DFT results

Compound; Space group; System; Method; Remark; Result
GaN, layered hexagonal, buckling suppressed by constraint, In dopant on 16.7% of cation sites; -; clamped to the wurtzite phase's (0001) plane at +2% biaxial strain, one quasi-random Ga40In8N48 cell; r2SCAN+rVV10; not checked against measurements; relative energy (wurtzite film = 0) 457.1 meV per formula unit
clean (10-10) facet of AlN; -; ordered monolayer of the alcohol C18H38O (R-OH → RO* + H*, R = octadecyl, H* on a surface anion), 3.24 molecules per nm², 1 per cell; r2SCAN+rVV10 on rev-vdW-DF2 geometries; not checked against measurements; monolayer formation energy per molecule from the uncoated substrate and the vapor (negative values favorable) -4.72 eV
zinc-blende SiGe; -; Mn_Si, an ordered alloy, charge +1, spin 1, about Td symmetry; r2SCAN on HSE06 geometries; may be spin-contaminated; "summed spin population Σρ(Ge) -1.35 electrons; summed spin population Σρ(Mn) 3.93 electrons; summed spin population Σρ(Si) -0.58 electrons"
SiH3SiHSiH3 on Ni-terminated δ-Ni2Si(100) (b < a < c setting) with 2.9 PF3 nm⁻² preadsorbed; -; 1.05 nm² cell; RPBE//rev-vdW-DF2; "the same calculation in rev-vdW-DF2 missed its lab check on clean surfaces; the layer rearranges into a higher form than its reference, and a lower one may exist; an adsorbate has partly split"; formation energy relative to SiH4(g) and H2(g) -1.11 eV
the reaction SiH3I* → SiH2I* + H* on Sc/Si-terminated ScSi(010) (axes c < a < b); -; -; harmonic transition-state theory on rev-vdW-DF2; "this method missed its lab check on barriers; a bond is so stretched that an adsorbate may be little more than its pieces; the path may rise further; the barrier may be far too high, as the path may not begin at the reactant's lowest pose; it probably has a faster way to split; only an estimate, as no saddle converged"; log10 of the site-normalized backward rate constant in s⁻¹ at unit coverages, 300 °C -3.2
hexagonal La2O3; P-3m1; Ge on La's site, net spin 0 μB at charge +1 and 1 μB at charge 0; DD-r2SCAN; "one charge is never the lowest (negative U); the host also self-traps holes; such values missed their lab check"; vertical emission energy for radiative capture of a hole by the defect in charge state 0 2.46 eV
NbC; Fm-3m; Ag diffusing by the vacancy mechanism, on C's site, paired with a vacancy of C; HSE06 on r2SCAN geometries; "not checked against measurements; a hybrid on so coarse a k-mesh is unreliable in a metal; activation energies built on it missed their lab check"; E_m (3D) 3.12 eV
CH3CHNCH3 surface species on a NiAl(100) slab with aluminum termination; -; -; rev-vdW-DF2; this method missed its lab check on binding energies; "Gibbs adsorption energy within the harmonic approximation at 200 °C and 10 Pa -1.07 eV; Gibbs adsorption energy within the harmonic approximation at 300 °C and 10 Pa -0.78 eV; Gibbs adsorption energy within the harmonic approximation at 400 °C and 10 Pa -0.50 eV"